DFT results

r²SCAN gives a substitutional Ti impurity at the Sc site (Ti(Sc)) (next to 2 Hf, 9 Sc and 1 Zr) in Hf2Sc8Zr (#2) (1 in 24) a substitution energy of 0.26 eV. r²SCAN predicts that the (100) surface of CaPdBN (P4/nmm) (9.3 Å film) has an electron affinity of 2.98 eV. GGA-PBEsol predicts that HfZr5Fe8In2 (C2/m) has a density of states within about 0.4 eV of the Fermi level of 1.045 states/eV per atom and an energy of mixing from Hf3Fe4In and Zr3Fe4In in the R-3m structure of -4.258 meV/atom. vdW-DF-cx predicts that a neutral Se vacancy (site 1 of 3) in Pb8S5Se3 (Pmm2) (32-atom cell, from the pure elements) (remark: doubtful: it includes the strain energy of another functional's geometry) has a defect formation energy of 2.38 eV. HSEsol gives the (11-20) surface of As4Ga4HgS (#160) (8.0 Å film) an ionization energy of 5.67 eV. BEEF-vdW gives Ge2NiYZn (#119) a density of states within about 0.2 eV of the Fermi level of 0.232 states/eV per atom. OFR2 predicts that a substitutional Si impurity at the In site (Si(In)) in ordered In0.5Ga0.5Sb (#21) (1 in 8) has a density of states within about 0.4 eV of the Fermi level of 0.421 states/eV per atom. GGA-PBEsol predicts that a substitutional Hg impurity at the Al site (Hg(Al)) in Heusler AlCo2Ti (1 in 8) has a density of states within about 0.4 eV of the Fermi level of 0.593 states/eV per atom, a spin polarisation near the Fermi level of 35.48 %, a net spin moment of the cell of 6.725 μB and a largest spin moment on one atom of 0.533 μB.